Computed values

With PBEsol, we obtain for Mg2TiGeO6 [R3] (uniaxial [0001] strain of +1.6%, laterally clamped) an orientationally averaged effective hole mass (harmonic average) of 1.467 m_0, an elastic strain energy of 2.043 meV atom⁻¹ and a uniaxial tensile stress (negative in compression) of 4.359 GPa.
Calculations on magnesium indium hafnium oxide (MgIn2HfO6) [P-3m1] with PBEsol (remark: doubtful) yield an orientationally averaged effective hole mass (harmonic average) of 1.506 m_0.
Calculations on calcium zinc oxide (Ca3ZnO4) [Pm-3m] with PBE (remark: doubtful) yield an orientationally averaged effective hole mass (harmonic average) of 1.120 m_0.
Calculations on HfSi2N4 [R3m] (keeping the GeSi2N4 lattice) with GFN1-xTB (tight binding) (remark: doubtful) yield an orientationally averaged effective hole mass (harmonic average) of 2.760 m_0.
With PBE, we obtain for Ga2AlN3 [P3m1] (+3% uniaxial strain along [11-20]) an orientationally averaged effective hole mass (harmonic average) of 0.478 m_0.
Calculations on Ge3Si3N8 [Cc] with PBE (remark: doubtful) yield an orientationally averaged effective hole mass (harmonic average) of 1.516 m_0.
Calculations on Sc3In2BN6 [P3m1] with PBEsol yield an orientationally averaged effective hole mass (harmonic average) of 0.457 m_0.
Calculations on indium gallium nitride (InGa2N3) [P3m1] ((0001) in-plane biaxial strain of +3%, no out-of-plane cell relaxation) with PBEsol (remark: doubtful: the gap is so narrow that the bands may be inverted) yield an orientationally averaged effective hole mass (harmonic average) of 0.212 m_0.
With PBE, we obtain for ordered Na0.5Li0.5TaO3 [R3] an orientationally averaged effective hole mass (harmonic average) of 2.671 m_0, an arithmetic mean of the Voigt and Reuss shear moduli of 71.65 GPa, an aggregate Young's modulus Y (VRH) of 175.6 GPa, a second-order elastic constant C11 of 204.6 GPa and a second-order elastic constant C12 of 41.16 GPa.
With SCAN, we obtain for BeS2 [Cccm] (+4.5% biaxial strain in the (001) plane, other dimensions held) an orientationally averaged effective hole mass (harmonic average) of 0.301 m_0, an elastic strain energy of 32.74 meV atom⁻¹ and an avg. in-plane stress (+ = tension) of 5.068 GPa.
Calculations on ordered Ga0.5Al0.5Sb [Cm] with PBE yield an orientationally averaged effective hole mass (harmonic average) of 0.083 m_0.
With r2SCAN, we obtain for cesium bismuth fluoride (CsBiF6) [R-3] (remark: doubtful) an orientationally averaged effective hole mass (harmonic average) of 8.915 m_0.
Calculations on hafnium tin oxide (Hf4SnO10) [C2/m] with LDA (remark: doubtful) yield an orientationally averaged effective hole mass (harmonic average) of 0.868 m_0.
With PBEsol, we obtain for NaAgGa2S4 [C2/m] (at 1 GPa) an orientationally averaged effective hole mass (harmonic average) of 0.668 m_0.
With PBE, we obtain for Li2TaPO6 [R3] an orientationally averaged effective hole mass (harmonic average) of 3.443 m_0.
Calculations on scandium copper aluminum oxide (ScCu2AlO4) [C2/m] with PBEsol (remark: doubtful) yield an orientationally averaged effective hole mass (harmonic average) of 5.774 m_0.
Calculations on strontium hafnium tin oxide (Sr2HfSnO6) [C2/m] (at 12 GPa) with mBJ (remark: doubtful) yield an orientationally averaged effective hole mass (harmonic average) of 2.381 m_0.
Calculations on Si2O3H2 [R-3] with r2SCAN+D3(BJ) yield an orientationally averaged effective hole mass (harmonic average) of 5.647 m_0.
Calculations on Zn4Te2SSe [Amm2] (at 6 GPa) with PBE+D3 yield an orientationally averaged effective hole mass (harmonic average) of 0.234 m_0.
Calculations on an isolated sheet of ordered GeSe0.5Te0.5 (in-plane εxx = εyy = +2%) with LDA yield an orientationally averaged effective hole mass (harmonic average) of 0.131 m_0, an elastic strain energy of 7.331 meV atom⁻¹ and a mean in-plane 2D stress (positive = tensile) of 2.629 N/m.
With r2SCAN, we obtain for Ba3MgNb2O9 [P-3m1] (-2.4% uniaxial strain along [0001]) an orientationally averaged effective hole mass (harmonic average) of 1.362 m_0, an elastic strain energy of 6.693 meV atom⁻¹ and a uniaxial tensile stress (negative in compression) of -6.326 GPa.
With PBEsol, we obtain for scandium gallium oxide (Sc3GaO6) [R3] (keeping the In3GaO6 lattice) an orientationally averaged effective hole mass (harmonic average) of 1.163 m_0.
With PBE, we obtain for copper bismuth fluoride (CuBiF4) [R-3m] (at 5 GPa) (remark: doubtful) an orientationally averaged effective hole mass (harmonic average) of 6.012 m_0.
With revPBE, we obtain for indium gold oxide (InAu7O4) [C2/m] (remark: doubtful) an orientationally averaged effective hole mass (harmonic average) of 1.031 m_0.
Calculations on delafossite CuRhO2 [R-3m] (+0.8% uniaxial strain along [1-100]) with r2SCAN (remark: doubtful) yield an orientationally averaged effective hole mass (harmonic average) of 2.063 m_0.
Calculations on gallium aluminum oxide (GaAlO3) [Pmn21] (ε_biax = -0.5% in the (001) plane) with LDA (remark: doubtful) yield an orientationally averaged effective hole mass (harmonic average) of 2.331 m_0.
With MS2, we obtain for aluminum lead niobium oxide (AlPb2NbO6) [Pmm2] an orientationally averaged effective hole mass (harmonic average) of 0.484 m_0.
Calculations on YScAl2N4 [Pmm2] (-1% biaxial strain in the (001) plane) with PBE yield an orientationally averaged effective hole mass (harmonic average) of 0.427 m_0, an elastic strain energy of 3.164 meV atom⁻¹ and an avg. in-plane stress (+ = tension) of -4.530 GPa.
With PBEsol, we obtain for ordered SrHf0.5Ti0.5O3 [I4/m] (ε_biax = +3.6% in the (001) plane) (remark: doubtful) an orientationally averaged effective hole mass (harmonic average) of 1.636 m_0 and an elastic strain energy of 29.65 meV atom⁻¹.
With rev-vdW-DF2, we obtain for Na4H3F [Pm-3m] (-1% uniaxial strain along [110]) (remark: doubtful) an orientationally averaged effective hole mass (harmonic average) of 1.488 m_0.
Calculations on ordered W0.25Mo0.75S0.75Se1.25 [P3m1] (ε_biax = +1.6% in the (0001) plane) with rev-vdW-DF2 (remark: doubtful: the gap is so narrow that the bands may be inverted) yield an orientationally averaged effective hole mass (harmonic average) of 0.815 m_0.
Calculations on Li3PS4 [I-42m] (+1% uniaxial strain along [110]) with RPBE+D3 (remark: doubtful) yield an orientationally averaged effective hole mass (harmonic average) of 1.272 m_0.